Formula & System & Functional & Remark & Segregation energy from a substitutional site in bulk IrAl (negative if bound) (most stable site) [eV] \\
\hline
IrAl (CsCl prototype), Σ3 (111)[1$\bar{1}$0] symmetric tilt grain boundary, Mn on Ir site & one impurity atom per 0.62 nm² & DFT-PBEsol & not checked against measurements & 0.80 \\